Computed values

According to PBEsol, trigonal Cr2Hf4BN (#164) has a calculated band gap of 0.00 eV.